Computed values

Compound	Symmetry	System	Theory	Remark	Result
TaW2SnS8	P3m1, no. 156	neutral tantalum antisite on the tungsten site (TaW) (site 2 of 2), supercell of 36 atoms	r²SCAN+rVV10	-	density of states within about 0.4 eV of the Fermi energy 0.280 states/eV per atom
LiAg3Ru2O6	C2/m, no. 12	(010) surface, d_slab = 4.4 Å	PBEsol+SOC	doubtful: it includes the strain energy of another functional's geometry	surface energy 1.40 J/m^2
SnPtO4	P2/m	neutral O vacancy (next to 2 Pt and 1 Sn), 24-atom cell	DD-RSH-CAM	-	computed largest Eg near the Fermi energy 1.908 eV; computed HOMO-LUMO energy gap ΔEHL 1.908 eV
Hf5Mn4Fe	P4/mmm, no. 123	(110) surface, d_slab = 8.8 Å	r²SCAN	-	mean nearest-neighbour distance 2.678 Å; distance between the top and bottom atomic planes of the slab 7.079 Å; minimum nearest-neighbour distance 2.595 Å